DFT results

When the first transition state in the aqueous cleavage of the Si-Ge bond of SiH2(OH)-Ge(GeH3)3 (a cluster model of SiGe) by HF2⁻ (3 further explicit waters, etchant at 1 mol/L, associative path; at this point: Si-F forms and 2 H transfers) is calculated with B3LYP-D4/C-PCM, the r(Si–Ge_leaving) is 2.392 Å, the abs(ν_imag) is 243 cm⁻¹, the bond-forming Si–F distance is 2.389 Å and the ∠(incoming group···central atom–leaving group) is 81 °.
We ran optB86b-vdW on r2SCAN geometries on Zn solute in TiN [Fm-3m] (Δμ_i ≤ 0 and vacancy E_f ≥ 0 as the only bounds on the rich limits, no limits from other compounds) (remark: not checked against measurements) and found that its activation energy for interstitial diffusion at equilibrium under Ti-rich conditions, referenced to the most stable site is 7.19 eV and its activation energy for interstitial diffusion at equilibrium under N-rich conditions, referenced to the most stable site is 9.70 eV.
We ran HSE06 on r2SCAN geometries on a Ga atom (bonded to 4 O; 3.04 Å from the defect) at interstitial H (charge -1; as H on metal; nearest metals In at 1.8 Å, Ga at 3.0 Å, Ga at 3.0 Å, In at 3.0 Å and Zn at 3.1 Å) in low-density amorphous structure of InGaZnO4 at 4.75 grams per cubic centimetre (remark: such values missed their lab check; a learned potential made the glass; usually not the lowest form at this charge) and found that its ⁷¹Ga C_Q is -23.4 MHz.
When a C atom (in C8H13Pt; bonded to H and 2 C, and to 3 Mo of the surface; one of 2 alike) of the adsorbed product of the step Pt(MeCp)Me3 → Pt(MeCp)Me2* + Me* on bare Mo(110) (coverage 0.89 per nm²) is calculated with PBEsol ΔSCF on r2SCAN+rVV10 geometries (remark: its lab check passed, but had no case like this; the product may have lower forms), the C 1s BE (vs. E_F, one-point calibration to experiment) is 284.51 eV.
We ran rev-vdW-DF2 on an ordered monolayer of the phosphonic acid C2H7O3P (R-PO(OH)2 → RPO3H* + ½ H2, R = ethyl) on Ru(0001) (clean surface) (surface density 3.17 molecules per nm², 1 in each cell) (remark: this kind of calculation missed its lab check) and found that its monolayer thickness d between the uppermost atoms of the uncoated substrate and of the molecules, neglecting H is 4.9 Å.
When HfCl4 adsorbed on 4H-SiC(0001) with 1 ML of OH (one atop each surface Si) (slab cell with a surface area of 0.98 nm²) is calculated with transition-state theory on HSE06-D3(BJ)//r2SCAN+rVV10 (remark: not checked against measurements; on the hexagonally stacked one of this polytype's two terraces), the Arrhenius activation energy of molecular desorption at 250 °C is 1.22 eV, the log10 k_des (k_des in s⁻¹) for desorption of the intact molecule at 150 °C is 3.5, the log10 k_des (k_des in s⁻¹) for desorption of the intact molecule at 250 °C is 6.3, the log10 k_des (k_des in s⁻¹) for desorption of the intact molecule at 350 °C is 8.2 and the log10 k_des (k_des in s⁻¹) for desorption of the intact molecule at 450 °C is 9.5.
When gaseous WOCl4(PMe3) (name: tetrachlorooxo(trimethylphosphine)tungsten) is calculated with r2SCAN-D4//ωB97X-D3(BJ) (remark: not checked against measurements), the ionization energy without geometry relaxation is 9.22 eV, the adiabatic ionisation energy (cation relaxes to weakly associated fragments) is 8.12 eV, the electron affinity at the fixed neutral geometry is 2.59 eV, the electron affinity (adiabatic) is 3.03 eV and the vertical electron detachment energy of the anion is 3.25 eV.
We ran RPBE on a Re substitutional on Cu (Re_{Cu}) in theta-CuAl2 (remark: not checked against measurements) and found that its lowest principal value of the force dipole tensor (positive when it dilates the crystal) is 2.5 eV, its middle principal value of the elastic dipole tensor P_ij (positive = expands the crystal) is 4.1 eV and its maximum eigenvalue of the elastic dipole tensor P_ij (positive = expansive) is 4.1 eV.
When gaseous CoO (name: cobalt monoxide) is calculated with ωB97M-V//ωB97X-D3(BJ) (remark: not checked against measurements; a ground state's spin is unsure), the electron affinity (adiabatic) is 1.51 eV.
We ran r2SCAN+rVV10 on the removal of one surface atom as InCl(g) on initially clean InP(110) with 0.7 adsorbed HCl molecules per nm² (A = 1.47 nm² per surface cell) (remark: not checked against measurements; an upper bound) and found that its removal energy of the most easily removed site found, with surface species providing any ligands is 2.95 eV.
When interstitial H atom in the vicinity of the a-Al2O3/a-InGaZnO4 interface (host a-InGaZnO4, depth from interface 1: 4.7 Å, bonded neighbors: 1 O at q = +1, 1 In and 1 Zn at q = -1, Fermi level: VBM of a-InGaZnO4, reservoir: H2 molecules) is calculated with DFT-r2SCAN (remark: one site in one model; includes a wider rearrangement of the stack; not converged with the cell's size; not checked against measurements), the defect formation energy E_f for q = +1 is -2.60 eV.
We ran RPBE on a single Mo adatom on Ta-substituted Cu(100) (Ta in 1/4 of the top layer) (remark: the same calculation in r2SCAN+rVV10 missed its lab check on metal adatoms; the adatom is metastable, as it's lower once it enters or rearranges the surface; the adatom is partly embedded, or the surface buckles under it; the added element's arrangement is assumed) and found that its atomic adsorption energy with respect to the isolated atom (negative means binding) is -4.600 eV.